Computed values

## ordered SnSe0.2Te0.8 (space group R-3m)
PET-OMat-S (machine-learned potential) results
formation energy: -0.32 eV atom⁻¹

## WCrGe2Si2 (space group Amm2)
vdW-DF-C09 results
remark: doubtful: it includes the strain energy of another functional's geometry
formation energy: -0.10 eV atom⁻¹

## InScZnO4 (space group R3m)
DFT (PBEsol) results
formation energy: -2.25 eV atom⁻¹

## AgBiAsI (space group P3m1)
PET-OMat-S (machine-learned potential) results
formation energy: -0.12 eV atom⁻¹

## PtTe (space group R-3m)
r2SCAN meta-GGA results
remark: doubtful: it includes the strain energy of another functional's geometry
formation energy: -0.40 eV atom⁻¹

## InCu3O2 (space group P2)
MACE-MPA-0+D3(BJ) (machine-learned potential) results
formation energy: -0.45 eV atom⁻¹

## Al2AsSb (space group Pmn21)
PBE+D4 results
formation energy: -0.25 eV atom⁻¹

## InGaS3 (space group R3c)
DFT-LDA results
formation energy: -0.66 eV atom⁻¹

## α-TiCl3 (space group R-3), ultrathin sheet, 1L nanosheet
DFT-LDA results
remark: doubtful: it includes the strain energy of another functional's geometry
formation energy: -1.81 eV atom⁻¹

## CrNbSe4 (space group P2/m), ultrathin sheet, 1L nanosheet
rev-vdW-DF2 results
formation energy: -0.56 eV atom⁻¹

## NiCuAl (space group Imm2)
DFT-LDA results
remark: doubtful: it includes the strain energy of another functional's geometry
formation energy: -0.33 eV atom⁻¹

## ordered MoSe0.5Te1.5 (space group Pmn2_1), ultrathin sheet, 1L nanosheet
PET-MAD-S 1.6 (machine-learned potential) results
remark: doubtful: it includes the strain energy of another functional's geometry
formation energy: -0.39 eV atom⁻¹